Simulation summary

A Fe substitutional on Ta in L12 Rh3Ta (1 out of 8) was studied in DFT (PBEsol), where its D(E) averaged from about 0.4 eV below to about 0.4 eV above EF equals 0.681 states/eV per atom, its spin polarisation of the electronic states near the Fermi level equals 6.13 %, its net spin magnetic moment per cell equals 3.784 Bohr magnetons and its largest on-site spin moment equals 3.193 Bohr magnetons.